Benchmark for cubic Laves phase CeAl2

Poisson's ratio: calculated: vdW-DF-cx 0.231; AM05 0.223; revPBE+D3 0.224; rVV10 0.217; rev-vdW-DF2 0.231; DFT (PBEsol) 0.236; RPBE 0.212; PBE+D3 0.227; DFT (PBE) 0.221; optB86b-vdW 0.231; DFT-LDA 0.266; vdW-DF3-opt2 0.234; optB88-vdW 0.239; revPBE 0.214 | expt.: 0.168